Computed values

Crystal	Space group	System	Method	Remark	Result
Co₂Pt₃Ni₂	I4mm	-	SOGGA	-	electronic density of states near the Fermi level (within about 0.2 eV) 1.183 states/eV per atom; spin polarization near the Fermi level -62.32 %; largest local magnetic moment (spin contribution) 1.939 Bohr magnetons
MgLa3Ru	Pm-3m	+1% biaxial strain in the (001) plane, other dimensions held	PBEsol	-	electronic density of states near the Fermi level (within about 0.2 eV) 0.950 states/eV per atom; strain energy 2.145 meV per atom; avg. in-plane stress (+ = tension) 1.078 GPa
Mn5Fe	Cm	+1.6% biaxial strain in the (100) plane	PBEsol	-	electronic density of states near the Fermi level (within about 0.2 eV) 1.254 states/eV per atom; strain energy 8.965 meV per atom; avg. in-plane stress (+ = tension) 8.311 GPa
Zr₂S₃	C2/m	-	optPBE-vdW	-	electronic density of states near the Fermi level (within about 0.2 eV) 0.493 states/eV per atom
ZrTiTe₄	P2/m	+1.2% (100) biaxial strain	rev-vdW-DF2	doubtful: the average over energy may be far from the value at the Fermi level itself, and can even change the other way	electronic density of states near the Fermi level (within about 0.2 eV) 0.372 states/eV per atom
EuAg₄Sn	F4̄3m	-	PBEsol+SOC	-	electronic density of states near the Fermi level (within about 0.2 eV) 0.909 states/eV per atom; largest local magnetic moment (spin contribution) 6.509 Bohr magnetons; largest magnitude of the atomic orbital moment μL 0.337 Bohr magnetons
La₂Ru₂CPb₂	C2/m	under 2 GPa pressure	r2SCAN+rVV10	-	electronic density of states near the Fermi level (within about 0.2 eV) 0.516 states/eV per atom
Cu₃In₂	P3̄m1	-	LDA	-	electronic density of states near the Fermi level (within about 0.2 eV) 0.246 states/eV per atom
palladosilicide (Pd₂Si)	-	+1% (101̄0) biaxial strain	mBEEF	-	electronic density of states near the Fermi level (within about 0.2 eV) 0.204 states/eV per atom
NiSe₂	P6₃/mmc	-	r2SCAN+rVV10	-	electronic density of states near the Fermi level (within about 0.2 eV) 0.547 states/eV per atom; energy relative to the pyrite phase 129.4 meV per atom
GeTiSe3	R-3	-	r2SCAN+D3(BJ)	-	electronic density of states near the Fermi level (within about 0.2 eV) 0.556 states/eV per atom; spin polarization near the Fermi level 68.92 %
AgRu	Pm-3m	-	MS2	-	electronic density of states near the Fermi level (within about 0.2 eV) 1.436 states/eV per atom; ⟨vF⟩ 3.734 10⁵ m/s; total energy with respect to the P4/mmm structure 256.3 meV per atom
HfRu3C	Pm-3m	+0.8% biaxial strain in the (110) plane	r²SCAN	-	electronic density of states near the Fermi level (within about 0.2 eV) 0.275 states/eV per atom; strain energy 2.929 meV per atom; avg. in-plane stress (+ = tension) 4.412 GPa
Ni₆BBi₂	Fm3̄m	-	rev-vdW-DF2	-	electronic density of states near the Fermi level (within about 0.2 eV) 0.919 states/eV per atom
Zr₄Li	C2/m	-	LDA	-	electronic density of states near the Fermi level (within about 0.2 eV) 1.090 states/eV per atom
Os₂Co₃Ge	P3̄m1	-	WC	-	electronic density of states near the Fermi level (within about 0.2 eV) 1.284 states/eV per atom; spin polarization near the Fermi level -25.92 %; largest local magnetic moment (spin contribution) 0.657 Bohr magnetons
Pb₂Cr₃As₂O₂	I4̄m2	-3% (001) biaxial strain	r²SCAN	doubtful: it relaxed to a cell whose proportions differ from the given one's by over 8%	electronic density of states near the Fermi level (within about 0.2 eV) 0.415 states/eV per atom; spin polarization near the Fermi level 42.73 %; largest local magnetic moment (spin contribution) 3.398 Bohr magnetons; strain energy 13.20 meV per atom; avg. in-plane stress (+ = tension) -3.964 GPa
Mo₂VSi₂	P4/mbm	-	WC	-	electronic density of states near the Fermi level (within about 0.2 eV) 0.845 states/eV per atom
Mg2RuPdZn	Imm2	-	PBEsol	-	electronic density of states near the Fermi level (within about 0.2 eV) 0.366 states/eV per atom
Ta₂WAl	P4/mmm	-	LDA	-	electronic density of states near the Fermi level (within about 0.2 eV) 0.552 states/eV per atom; ⟨vF⟩ 3.891 10⁵ m/s; modulus of rigidity (Hill average) 91.49 GPa; isotropic Young's modulus in the Voigt–Reuss–Hill (VRH) scheme 240.8 GPa; elastic stiffness c11 304.5 GPa; elastic stiffness c12 189.1 GPa
RuCo5Cu2	Immm	+3% shear strain between [001] and [100]	LDA (VWN)	-	electronic density of states near the Fermi level (within about 0.2 eV) 1.402 states/eV per atom; spin polarization near the Fermi level -44.24 %; largest local magnetic moment (spin contribution) 1.502 Bohr magnetons
Pd2Ni3In2	C2/m	-	r²SCAN	-	electronic density of states near the Fermi level (within about 0.2 eV) 0.668 states/eV per atom
Nb4Mo3Ni2	P-3m1	on the lattice of Nb4Mo3Ru2	MS-PBEl	-	electronic density of states near the Fermi level (within about 0.2 eV) 1.177 states/eV per atom
PdNi₂Si₂	I4/mmm	under 2 GPa pressure	WC	-	electronic density of states near the Fermi level (within about 0.2 eV) 0.603 states/eV per atom
MnCo₇	Fm3̄m	-0.5% (110) biaxial strain	PBEsol	-	electronic density of states near the Fermi level (within about 0.2 eV) 1.389 states/eV per atom; spin polarization near the Fermi level -26.45 %; largest local magnetic moment (spin contribution) 2.027 Bohr magnetons; strain energy 0.610 meV per atom; avg. in-plane stress (+ = tension) -2.024 GPa
HfTi2Te6	P-31m	+1.2% biaxial strain in the (0001) plane	HSE06+D3(BJ)	doubtful: the average over energy may be far from the value at the Fermi level itself, and can even change the other way	electronic density of states near the Fermi level (within about 0.2 eV) 0.227 states/eV per atom
SrPdSn₃	I4mm	-	r2SCAN+rVV10+SOC	-	electronic density of states near the Fermi level (within about 0.2 eV) 0.310 states/eV per atom
MgHfPd₂	Fm3̄m	-	BLYP	-	electronic density of states near the Fermi level (within about 0.2 eV) 0.629 states/eV per atom; ⟨vF⟩ 5.840 10⁵ m/s; modulus of rigidity (Hill average) 37.75 GPa; isotropic Young's modulus in the Voigt–Reuss–Hill (VRH) scheme 102.6 GPa; elastic stiffness c11 160.8 GPa; elastic stiffness c12 100.8 GPa
LuZr₄In	Cmmm	-	HSE06	-	electronic density of states near the Fermi level (within about 0.2 eV) 0.626 states/eV per atom
Cr₂FeGaN	P4/mmm	+2.4% biaxial strain in (001), no Poisson relaxation	PBEsol	-	electronic density of states near the Fermi level (within about 0.2 eV) 0.863 states/eV per atom; spin polarization near the Fermi level -7.30 %; largest local magnetic moment (spin contribution) 1.493 Bohr magnetons; magnetocrystalline anisotropy per atom (positive favours an easy axis over an easy plane) -0.010 meV per atom; E_MCA/V (easy axis positive) -0.148 MJ/m³; orbital part of the moment on the most strongly magnetic element 0.066 Bohr magnetons
VWB₄	Pmmm	-	HISS+SOC	-	electronic density of states near the Fermi level (within about 0.2 eV) 0.284 states/eV per atom
Ru₇Pt	Fmm2	ε = +2% along [010], all other strain components zero	r²SCAN	-	electronic density of states near the Fermi level (within about 0.2 eV) 0.891 states/eV per atom; strain energy 10.70 meV per atom; tension-positive uniaxial stress 12.28 GPa